First-principles data

compound; case; functional; remark; In 3d chemical shift in binding energy, referenced to the average of all In sites in the defect-free film [eV]
underdense amorphous InGaZnO₄ of density 5.53 g/cm³; "In atom (neighbours O at 2.07, 2.09, 2.10, 2.14 and 2.20 Å; nearest metal In at 3.27 Å), defect-free, quenched sample 8"; HSE06 ΔSCF on r2SCAN geometries; "not checked against measurements; a learned potential made the glass"; 0.00